Calculated properties

DFT (r2SCAN) predicts that HfSc2PdCu2Zn3 (#38) (+1.5% (001) biaxial strain) has a longest Sc bond length in the first coordination shell of 3.452 Å and an εzz (z normal to the (001) plane) of -1.842 %.
DFT (PBEsol) predicts that Si5Ge6C (#156) (-1.5% [0001] uniaxial strain) has a calculated band gap of 0.00 eV.
SevenNet-l3i5+D3(BJ) (machine-learned potential) gives C5H3BrOS (#14) an E_form of -0.11 eV atom⁻¹.
DFT (r2SCAN) gives AlB6P7 (#146) an atomic volume of 12.7 Å³/atom.
SevenNet-0+D3(BJ) (machine-learned potential) gives KTaO2 (#194) an atomic volume of 13.0 Å³/atom.
N12-SX gives HgSnSeTe (#186) (at 1.5 gigapascals) an energy at which optical absorption first reaches 10 per micrometre of 1.679 eV, an optical reflectance for 589 nm light of 38.16 %, a n at 589 nm of 3.768, an optical extinction coefficient at a wavelength of 589 nm of 1.281, a n at 193 nm of 1.533 and an optical extinction coefficient at a wavelength of 193 nm of 2.273.
DFT (r2SCAN) predicts that C4H12Br4FeP (#216) (at 1.5 gigapascals) has a magnetization M of 0.23 Bohr magnetons per atom.
DFT (PBEsol) predicts that NaYbO2 (#166) (remark: doubtful) has a hole effective mass mh* harmonically averaged over directions of 0.909 m0.
DFT (r2SCAN) predicts that Ni4In3Sn3Sb2 (R3m) has a DOS near EF (about ±0.4 eV) of 0.365 states/eV per atom.
hybrid DFT (HSE06) predicts that orthorhombic AgAlO2 (+1.5% [010] uniaxial strain) has a calculated band gap of 2.37 eV. Measurements on unstrained AgAlO2 (orthorhombic β, Pna21) find a band gap of 2.95 eV.
MACE-MPA-0 (machine-learned potential) gives Sr12Ag2InGa (#65) an E_form of -0.17 eV atom⁻¹.
LAK predicts that BaGa2B2O7 (#155) (remark: doubtful) has a hole effective mass mh* harmonically averaged over directions of 7.434 m0.